## the reaction MoO2Br2* → MoO2Br* + Br* on Mo(110) precovered with 3.6 C2H5 per nm², 1.12 nm² cell
harmonic transition-state theory on RPBE//rev-vdW-DF2 results
remark: the barrier may be too high, as the path starts above the reactants' lowest state; the saddle has no imaginary mode on a rigid slab; the layer rearranges into a higher form than its reference, and a lower one may exist; may be too fast, as any rise to the separated fragments isn't counted
log10(reaction probability per collision from the gas) at 300 °C, site blocking by the layer ignored: 0.0

## reaction Ru(dmbd)(CO)3* → Ru(CH3C(CH)C(CH2)CH3)(CO)3* + H* on Ru(0001) precovered with 7.5 O per nm², 1.59 nm² cell, dmbd: 2,3-dimethylbutadiene
harmonic transition-state theory on RPBE//rev-vdW-DF2 results
remark: may be too fast, as any rise to the separated fragments isn't counted
log10(reaction probability per collision from the gas) at 300 °C, site blocking by the layer ignored: -20.8

## N2H4* → NH2NH* + H* on Rh(111) already carrying 3.0 × 10¹⁴ CH2CHCH2/cm², lateral cell area: 1.01 nm²
harmonic transition-state theory on optB88-vdW//rev-vdW-DF2 results
remark: the same calculation in rev-vdW-DF2 missed its lab check on clean surfaces' barriers; any barrier to entering the layer is left out
log10(reaction probability per collision from the gas) at 300 °C, site blocking by the layer ignored: -0.6

## reaction Cu(dmap)2* → Cu(CH3N(CH3)CH2CH(CH2)O)(dmap)* + H* on Al-terminated θ-CuAl2(001) precovered with 15.9 Al per nm², 1.83 nm² cell, dmap: 1-dimethylamino-2-propoxide
harmonic transition-state theory on RPBE//rev-vdW-DF2 results
remark: the surface itself rearranges; only an estimate, as no saddle converged; may be too fast, as any rise to the separated fragments isn't counted
log10 of the reactive sticking probability at 300 °C: -5.1